optB88-vdW run on MnNi6Ga in P-6m2 finished: calculated band gap = 0.0 eV
HSE run on MgPd6Ga in P4/mmm finished: calculated band gap = 0.0 eV
HSE06+D3(BJ) run on HfTaSnS6 in P3m1, on the lattice of HfTaSnSe6 finished: calculated band gap = 0.0 eV
N12-SX run on In2Ga2SSe3 in Pm, -1.2% biaxial strain in the (001) plane finished: calculated band gap = 1.9 eV